YMnCo3B in P6/mmm | DFT (r2SCAN) | ρλ figure of merit along the worst transport axis 27.9 ×10⁻¹⁶ Ω m²
orthorhombic CaCuZn in Pmma | DFT (r2SCAN) | ρλ figure of merit along the worst transport axis 13.0 ×10⁻¹⁶ Ω m²
tetragonal TiRh2Cd in P4/mmm | DFT (r2SCAN) | ρλ figure of merit along the worst transport axis 115 ×10⁻¹⁶ Ω m²
tetragonal CoRu4Ga5 in P4/mmm | DFT (r2SCAN) | ρλ figure of merit along the worst transport axis 13.4 ×10⁻¹⁶ Ω m²
tetragonal SrZn2Al2 in I4/mmm | DFT (r2SCAN) | ρλ figure of merit along the worst transport axis 15.1 ×10⁻¹⁶ Ω m²
tetragonal HfPdAu in I4mm | DFT (r2SCAN) | ρλ figure of merit along the worst transport axis 18.8 ×10⁻¹⁶ Ω m²
tetragonal HoCuSb2 in P4/nmm | DFT (r2SCAN) | ρλ figure of merit along the worst transport axis 58.1 ×10⁻¹⁶ Ω m²
EuBe2P2 in P-3m1 | DFT (r2SCAN) | ρλ figure of merit along the worst transport axis 145 ×10⁻¹⁶ Ω m² | charge-current spin polarization P_j 100 %
monoclinic Mg2TaNbN4 in P2/m | DFT (r2SCAN) | ρλ figure of merit along the worst transport axis 42.6 ×10⁻¹⁶ Ω m²
tetragonal HfCu in P4mm | DFT (r2SCAN) | ρλ figure of merit along the worst transport axis 33.5 ×10⁻¹⁶ Ω m²
monoclinic Ba2Cu2In in C2/c | DFT (r2SCAN) | ρλ figure of merit along the worst transport axis 31.5 ×10⁻¹⁶ Ω m²
orthorhombic Au5Zn2In in Cmmm | DFT (r2SCAN) | ρλ figure of merit along the worst transport axis 13.8 ×10⁻¹⁶ Ω m²
orthorhombic Zr6Co2Ga in Immm | DFT (r2SCAN) | ρλ figure of merit along the worst transport axis 37.7 ×10⁻¹⁶ Ω m²
tetragonal Ti4CrMn5 in P4/mmm | DFT (r2SCAN) | ρλ figure of merit along the worst transport axis 14.1 ×10⁻¹⁶ Ω m² | charge-current spin polarization P_j -14 %
Ca2Ag3InGa4 in P-4m2 | DFT (r2SCAN) | ρλ figure of merit along the worst transport axis 18.0 ×10⁻¹⁶ Ω m²
tetragonal CoPtZn2 in P4/mmm | DFT (r2SCAN) | ρλ figure of merit along the worst transport axis 17.0 ×10⁻¹⁶ Ω m²